r2SCAN-D4/SMD//B3LYP-D4 gives the HF-induced Si-Si cleavage of the SiGe model cluster Si(OH)3-Si(SiH3)2GeH3 in water (3 additional explicit H₂O, etchant at 1 mol L⁻¹, associative reaction path) (remark: this method missed its lab check) an effective activation Gibbs energy at 25 °C (maximum rise above the lowest preceding minimum, reactants included) of 45.5 kJ/mol and a common logarithm of the transition-state theory (TST) rate per bond per second in 1 molar etchant at 25 °C of 4.8.
PBE0-D3(BJ)/SMD//B3LYP-D4 gives the wet-etch step in which H3PO4 in water breaks the Si-N bond of the SiCN cluster model SiF3-N(CH3)2 (3 additional explicit H₂O, etchant at 1 mol L⁻¹, associative reaction path) (remark: this method missed its lab check; another path, with a much lower barrier, may be taken instead; rough, as its top isn't a saddle; ωB97M-V's Si-N barriers are far below those from measured etch rates) an effective activation Gibbs energy at 25 °C (maximum rise above the lowest preceding minimum, reactants included) of 63.5 kJ/mol and a common logarithm of the transition-state theory (TST) rate per bond per second in 1 molar etchant at 25 °C of 1.7.